Simulation summary

compound & space group & system & method & remark & result & experiment \\
\hline
ZrMnPt & P4/nmm & - & MS1 & not the ground state & average DOS within approximately ±0.2 eV of the Fermi level 0.722 states/eV per atom; spin polarisation in the vicinity of the Fermi level -42.11 %; max. atomic spin moment ms 4.088 μ_B & - \\
La2O2Te & P-3m1 & - & DFT (r2SCAN) & without LO-TO splitting & highest-frequency Γ mode without LO–TO splitting 387 cm-1 & - \\
Ti2SiN & R-3m & - & MS-PBEl & - & average DOS within approximately ±0.2 eV of the Fermi level 0.657 states/eV per atom; Fermi velocity averaged over the Fermi surface 4.129 10⁵ m/s & - \\
CdZn₄O₅ & #160 & under biaxial strain of +3% in the (0001) plane, other dimensions fixed & MACE-MPA-0 (machine-learned potential) & - & lowest q = 0 optical phonon frequency ν_opt (minus sign if imaginary) 44.62 cm-1 & - \\
Ag₂Ga₂SSe₃ & #5 & (001) biaxial strain, ε = -0.8% & DFT-PBEsol & without LO-TO splitting & highest-frequency Γ mode without LO–TO splitting 335 cm-1 & - \\
Na2PdH6 & Fm-3m & +1% uniaxial strain along [001] & MS0 & - & volume per atom 11 A^3/atom & - \\
AlNbO₄ & #119 & - & DFT-PBEsol & - & lowest q = 0 optical phonon frequency ν_opt (minus sign if imaginary) 170.9 cm-1; relative permittivity εr (electronic contribution, averaged over directions) 4.991; long-wavelength index of refraction (isotropic average) 2.234 & - \\
Mo₂PdTe₃Se₃ & #146 & - & r²SCAN+rVV10 & - & formation enthalpy -0.2 eV atom⁻¹ & - \\
Ti₄O & #221 & - & MACE-MPA-0 (machine-learned potential) & - & longitudinal sound velocity vl (polycrystalline) 6.501 km s⁻¹; polycrystalline transverse sound velocity 3.223 km s⁻¹; Debye temperature from elastic constants 448.6 K & - \\
InGaSb₂ & #115 & - & DFT (r2SCAN) & - & volume per atom 32 A^3/atom & - \\
rock salt CaSe & #225 & - & B3PW91 & - & calculated electronic band gap 3.7 eV & band gap = 3.85 eV (NaCl structure, 2 K, indirect, X-Gamma) \\
Cs₅Rb₃Te₄ & #6 & - & DFT-PBEsol & - & formation enthalpy -1.0 eV atom⁻¹ & - \\